DFT results

crystal, space group, theory, result
C12H12IN3O, P-1, r²SCAN+rVV10, electron DOS effective mass 5.2 mₑ; effective density of states for electrons at room temperature 3e+20 per cm³; splitting between the lowest and second-lowest conduction bands 0.02 eV; effective mass of a hole (m*_h) 3.9 mₑ; hole density-of-states effective mass 4.6 mₑ; valence band effective density of states N_v at room temperature 2.5e+20 per cm³
CdPH, Ama2, r²SCAN, electron DOS effective mass 0.19 mₑ; effective density of states for electrons at room temperature 2.1e+18 per cm³; splitting between the lowest and second-lowest conduction bands 1.86 eV; effective mass of a hole (m*_h) 0.33 mₑ; hole density-of-states effective mass 0.52 mₑ; valence band effective density of states N_v at room temperature 9.5e+18 per cm³
(NH4)2MnCl6, "I4/m, No. 87", r²SCAN+U+rVV10, electron DOS effective mass 1.3 mₑ; effective density of states for electrons at room temperature 3.7e+19 per cm³; energy of the next same-spin conduction band above the lowest conduction band 0.41 eV; effective mass of a hole (m*_h) 1.6 mₑ; hole density-of-states effective mass 5.9 mₑ; valence band effective density of states N_v at room temperature 3.6e+20 per cm³
CeSc(BO3)2, "R-3, No. 148", r²SCAN+U, electron DOS effective mass 6.9 mₑ; effective density of states for electrons at room temperature 4.5e+20 per cm³; energy of the next same-spin conduction band above the lowest conduction band 0.03 eV; spin splitting between the conduction band edges 0.69 eV; hole density-of-states effective mass 28 mₑ; valence band effective density of states N_v at room temperature 3.7e+21 per cm³
CeHBr2, R3m, r²SCAN+rVV10, electron DOS effective mass 39 mₑ; effective density of states for electrons at room temperature 6.1e+21 per cm³; energy of the next same-spin conduction band above the lowest conduction band 0.00 eV; hole density-of-states effective mass 21 mₑ; valence band effective density of states N_v at room temperature 2.4e+21 per cm³; splitting between the top valence band and the next same-spin band 0.00 eV
BiNi2SnO6, "R3, No. 146", r²SCAN+U, electron DOS effective mass 0.61 mₑ; effective density of states for electrons at room temperature 1.2e+19 per cm³; energy of the next same-spin conduction band above the lowest conduction band 2.95 eV; effective mass of a hole (m*_h) 11 mₑ; hole density-of-states effective mass 21 mₑ; valence band effective density of states N_v at room temperature 2.5e+21 per cm³
Cs3Pm2TmTe6, "C2/m, No. 12", r²SCAN+rVV10, electron DOS effective mass 1.2 mₑ; effective density of states for electrons at room temperature 3.4e+19 per cm³; splitting between the lowest and second-lowest conduction bands 0.27 eV; effective mass of a hole (m*_h) 0.54 mₑ; hole density-of-states effective mass 1.1 mₑ; valence band effective density of states N_v at room temperature 2.8e+19 per cm³
C5H6F6O2, "P1, No. 1", r²SCAN+rVV10, electron DOS effective mass 1.5 mₑ; effective density of states for electrons at room temperature 4.8e+19 per cm³; splitting between the lowest and second-lowest conduction bands 0.29 eV; effective mass of a hole (m*_h) 11 mₑ; hole density-of-states effective mass 12 mₑ; valence band effective density of states N_v at room temperature 1.1e+21 per cm³
Sr2MgS3, "Pnma, No. 62", r²SCAN, electron DOS effective mass 0.51 mₑ; effective density of states for electrons at room temperature 9.3e+18 per cm³; splitting between the lowest and second-lowest conduction bands 0.16 eV; effective mass of a hole (m*_h) 1.1 mₑ; hole density-of-states effective mass 1.2 mₑ; valence band effective density of states N_v at room temperature 3.5e+19 per cm³
ordered Sr0.5Ca0.5O, "I41/amd, No. 141", r²SCAN, electron DOS effective mass 0.66 mₑ; effective density of states for electrons at room temperature 1.3e+19 per cm³; splitting between the lowest and second-lowest conduction bands 0.00 eV; effective mass of a hole (m*_h) 1.5 mₑ; hole density-of-states effective mass 6.2 mₑ; valence band effective density of states N_v at room temperature 3.9e+20 per cm³
Nb3SI3Cl4, "P3m1, No. 156", r²SCAN+rVV10, electron DOS effective mass 7.5 mₑ; effective density of states for electrons at room temperature 5.1e+20 per cm³; splitting between the lowest and second-lowest conduction bands 0.70 eV; effective mass of a hole (m*_h) 6.1 mₑ; hole density-of-states effective mass 16 mₑ; valence band effective density of states N_v at room temperature 1.6e+21 per cm³
Sr4LaFe4CrO15, "Cm, No. 8", r²SCAN+U, electron DOS effective mass 3.5 mₑ; effective density of states for electrons at room temperature 1.7e+20 per cm³; energy of the next same-spin conduction band above the lowest conduction band 0.11 eV; effective mass of a hole (m*_h) 5.9 mₑ; hole density-of-states effective mass 7.6 mₑ; valence band effective density of states N_v at room temperature 5.2e+20 per cm³
wurtzite aluminum arsenide, -, r²SCAN, electron DOS effective mass 2.1 mₑ; effective density of states for electrons at room temperature 7.9e+19 per cm³; splitting between the lowest and second-lowest conduction bands 0.17 eV; effective mass of a hole (m*_h) 0.82 mₑ; hole density-of-states effective mass 1.3 mₑ; valence band effective density of states N_v at room temperature 3.8e+19 per cm³
CsMgGaBr4, "P21/m, No. 11", r²SCAN+rVV10, electron DOS effective mass 2.5 mₑ; effective density of states for electrons at room temperature 1e+20 per cm³; splitting between the lowest and second-lowest conduction bands 0.07 eV; effective mass of a hole (m*_h) 1.2 mₑ; hole density-of-states effective mass 2.7 mₑ; valence band effective density of states N_v at room temperature 1.1e+20 per cm³
Li2Fe2O(PO4)2F, "P1, No. 1", r²SCAN+U, electron DOS effective mass 14 mₑ; effective density of states for electrons at room temperature 1.3e+21 per cm³; energy of the next same-spin conduction band above the lowest conduction band 1.50 eV; effective mass of a hole (m*_h) 9.0 mₑ; hole density-of-states effective mass 8.3 mₑ; valence band effective density of states N_v at room temperature 6e+20 per cm³
Nd4N2S3, "C2/m, No. 12", r²SCAN, electron DOS effective mass 2.0 mₑ; effective density of states for electrons at room temperature 7e+19 per cm³; splitting between the lowest and second-lowest conduction bands 1.07 eV; effective mass of a hole (m*_h) 0.90 mₑ; hole density-of-states effective mass 1.3 mₑ; valence band effective density of states N_v at room temperature 3.6e+19 per cm³
BaCoNbO5, "C2/c, No. 15", r²SCAN+U, electron DOS effective mass 10 mₑ; effective density of states for electrons at room temperature 8.3e+20 per cm³; energy of the next same-spin conduction band above the lowest conduction band 0.00 eV; effective mass of a hole (m*_h) 4.7 mₑ; hole density-of-states effective mass 7.7 mₑ; valence band effective density of states N_v at room temperature 5.3e+20 per cm³
CaSbO2I, P21/m, r²SCAN, electron DOS effective mass 2.7 mₑ; effective density of states for electrons at room temperature 1.1e+20 per cm³; splitting between the lowest and second-lowest conduction bands 0.40 eV; effective mass of a hole (m*_h) 0.97 mₑ; hole density-of-states effective mass 1.6 mₑ; valence band effective density of states N_v at room temperature 5.1e+19 per cm³
Mg2Pd3O8, "C2/m, No. 12", r²SCAN, electron DOS effective mass 3.5 mₑ; effective density of states for electrons at room temperature 1.6e+20 per cm³; splitting between the lowest and second-lowest conduction bands 0.21 eV; effective mass of a hole (m*_h) 3.0 mₑ; hole density-of-states effective mass 3.1 mₑ; valence band effective density of states N_v at room temperature 1.4e+20 per cm³
RbRa2AtO6, "R-3, No. 148", r²SCAN, electron DOS effective mass 0.64 mₑ; effective density of states for electrons at room temperature 1.3e+19 per cm³; splitting between the lowest and second-lowest conduction bands 3.66 eV; effective mass of a hole (m*_h) 2.9 mₑ; hole density-of-states effective mass 5.8 mₑ; valence band effective density of states N_v at room temperature 3.5e+20 per cm³
Li4Fe3GaO8, "R-3m, No. 166", r²SCAN+U, electron DOS effective mass 7.6 mₑ; effective density of states for electrons at room temperature 5.2e+20 per cm³; energy of the next same-spin conduction band above the lowest conduction band 0.00 eV; effective mass of a hole (m*_h) 3.4 mₑ; hole density-of-states effective mass 7.2 mₑ; valence band effective density of states N_v at room temperature 4.9e+20 per cm³
ScV2O6, "Cm, No. 8", r²SCAN+U, electron DOS effective mass 7.5 mₑ; effective density of states for electrons at room temperature 5.2e+20 per cm³; energy of the next same-spin conduction band above the lowest conduction band 0.57 eV; spin splitting between the conduction band edges 0.07 eV; effective mass of a hole (m*_h) 13 mₑ; hole density-of-states effective mass 11 mₑ
Na3Tl2NiO6, C2/m, r²SCAN+U, electron DOS effective mass 7.2 mₑ; effective density of states for electrons at room temperature 4.9e+20 per cm³; energy of the next same-spin conduction band above the lowest conduction band 0.96 eV; effective mass of a hole (m*_h) 4.5 mₑ; hole density-of-states effective mass 3.9 mₑ; valence band effective density of states N_v at room temperature 1.9e+20 per cm³
double perovskite cesium sodium bismuth chloride, -, r²SCAN+rVV10, electron DOS effective mass 1.7 mₑ; effective density of states for electrons at room temperature 5.8e+19 per cm³; splitting between the lowest and second-lowest conduction bands 0.62 eV; effective mass of a hole (m*_h) 2.8 mₑ; hole density-of-states effective mass 8.9 mₑ; valence band effective density of states N_v at room temperature 6.6e+20 per cm³